{"formula": "Re", "sg": "P63/mmc", "case": "I1 stacking fault on (0001), under 3% compressive strain along the plane's normal, counting the work against that constant stress", "xc": "RPBE on r²SCAN geometries", "remark": "not checked against measurements", "planar fault energy [mJ/m²]": 52.2}
{"formula": "InP", "sg": "F-43m", "case": "intrinsic stacking fault on (111), under 2% tensile biaxial strain in the plane", "xc": "LDA on r²SCAN geometries", "remark": "not checked against measurements", "planar fault energy [mJ/m²]": 31.6}
{"formula": "hexagonal SiC", "sg": "P6_3mc", "case": "(0001) double Shockley stacking fault (6,2), polytype 4H, Zhdanov numbers along the outward normal of the Si face, compressed by 3% along the plane normal, with the work term for that constant stress", "xc": "HSE06 on r²SCAN geometries", "remark": "not checked against measurements", "planar fault energy [mJ/m²]": -6.2}